First-principles data

| crystal | symmetry | method | formation energy from the elements [eV per atom] |
|---|---|---|---|
| Zn3Mg3Se5Te | P3m1 | r2SCAN | -1.1 |
| HfTaSi | P4/nmm | SOGGA | -0.7 |